## a free-standing (210) film of 11 cation layers cut from rock salt (Fm-3m) MgO, bare
HSE06 on r2SCAN+rVV10 geometries results
remark: not checked against measurements
surface energy (mean of both faces): 1.74 J/m²
energy relative to the bulk rock salt (Fm-3m) phase: 386.0 meV per cation
magnitude of the difference between its faces' vacuum levels: 0.00 eV

## amorphous mixed oxide of indium, gallium and zinc in the atomic proportions 2:1:3, In atom (bonded to 5 O at 2.06 to 2.27 Å), sample 1, generated by quenching, no defect introduced
HSE06 on r2SCAN geometries results
remark: such values missed their lab check, which had only other elements; a learned potential made the glass
quadrupole coupling C_Q of ¹¹⁵In: -245 MHz

## the reaction cyclo[CCH2CHCHCHCH2CH2CH]* → cyclo[CCHCH2CH2CHCHCHCH]* + H* on Si-terminated IrSi(011) (axes b < a < c)
optB88-vdW//rev-vdW-DF2 results
remark: the same calculation in rev-vdW-DF2 missed its lab check
activation barrier from the adsorbed reactant: 0.57 eV

## h-BN (space group P63/mmc), vacancy of N next to interstitial H, at the measured lattice, charge -1, spin 1/2, about Cs symmetry, nucleus: B with 1 H at 1.17 Å and 2 N at 1.43 Å, 2.64 Å from the atom with the most spin
HSE06 hybrid DFT results
quadrupole coupling eQVzz/h of ¹¹B: 4.79 MHz
field-gradient asymmetry η: 0.22
net spin on the atom (in its Voronoi cell): 0.026 electrons
net s spin on the atom (in its PAW sphere): 0.005 electrons
net p spin on the atom (in its PAW sphere): 0.015 electrons

## amorphous mixed oxide of indium, gallium and zinc in the atomic proportions 2:2:1, H atom (neighbours Ga at 1.66 Å (which has 4 O), Zn at 1.81 Å (4 O); nearest O at 2.34 and 2.38 Å) at interstitial H (charge -1; as H on metal; nearest metals Ga at 1.7 Å, Zn at 1.8 Å, Zn at 2.7 Å, Ga at 3.0 Å and Ga at 3.1 Å)
r2SCAN meta-GGA results
remark: such values missed their lab check, which had only other elements; a learned potential made the glass; usually not the lowest form at this charge
quadrupole coupling C_Q of ²H: 0.046 MHz
field-gradient asymmetry η: 0.59

## indium nitride (space group P63mc), Bi on N's site at the inversion domain boundary of the type IDB* on (10-10), q = 0
PBEsol on r2SCAN geometries results
remark: not checked against measurements
segregation energy (on the site nearest the fault plane, negative if bound): 0.082 eV
segregation energy (on the lowest site near the fault, negative if bound): -0.028 eV

## gaseous Zr(OiPr)2, name: diisopropoxozirconium
B2GP-PLYP-D3(BJ)//ωB97X-D3(BJ) results
remark: a ground state's spin is unsure
electronic energy of the triplet relative to the singlet: 0.03 eV

## gaseous HfCl2Br, name: bromodichlorohafnium
CCSD(T)//ωB97X-D3(BJ) results
remark: not checked against measurements
vertical ionization energy: 7.93 eV
adiabatic ionization energy: 7.73 eV
vertical electron affinity: 1.41 eV
adiabatic electron affinity: 1.46 eV
anion vertical detachment energy: 1.54 eV

## adsorbate-free Ge(100) with buckled Ge-Ge dimers in a p(2×2) arrangement, Cl atom (in CH3AlCl; bonded to Al) of reacted AlMe2Cl (split into CH3AlCl (on Ge) and CH3 (on Ge)), adsorbate coverage of 0.78 per nm²
HSE06 ΔSCF on r2SCAN+rVV10 geometries results
remark: its lab check passed, but had no case like this; other products may be lower
core-level Cl 2p3/2 binding energy (from the vacuum level of the adsorbate-free surface, calibrated to one measured line): 203.17 eV

## polar orthorhombic (Pca21) ZrO2 with Gd on 6.25% of the cation sites, Ge on 3.12% of the cation sites and compensating vacancies on 1.56% of the O sites, stress-free, one quasi-random Zr29Gd2GeO63 cell, uniform polarization reversal with oxygen crossing the cation planes, through Pbcm
HSE06 on r2SCAN+rVV10 geometries results
remark: 4f levels left out
computed band gap (at the transition state): 4.99 eV

## gas-phase reaction SiH3N(CH3)2 → SiH2N(CH3)2 + H
optB88-vdW//PBE0-D3(BJ) results
remark: not checked against measurements
reaction enthalpy at 298 K: 357.1 kJ/mol

## an O vacancy near the interface of SiO2 on the polar faces of 4H-SiC, 5.2 Å into the amorphous SiO2 from interface 1, the Si face, (0001), of 4H-SiC against SiO2, total charge 0, reaction: Si-Si + H2 → Si-H + H-Si
RPBE results
remark: one path at one site in one model; not checked against measurements
forward barrier: 2.23 eV
reverse barrier: 2.91 eV
reaction energy (final less initial state): -0.68 eV